Computed values

## Ga$_2$Sc$_6$N (Fm$\bar{3}$m)
HSE06 hybrid DFT results
remark: doubtful: it includes the strain energy of another functional's geometry
E$_{form}$: -0.82 eV per atom

## CuAuS (Cmcm)
r2SCAN meta-GGA results
E$_{form}$: -0.16 eV per atom

## Ag3PS4 (Pmn21)
DFT-LDA results
remark: doubtful: it includes the strain energy of another functional's geometry
E$_{form}$: -0.24 eV per atom

## Sn$_3$CdSe$_4$ (P4/mmm)
HSE06 hybrid DFT results
E$_{form}$: -0.43 eV per atom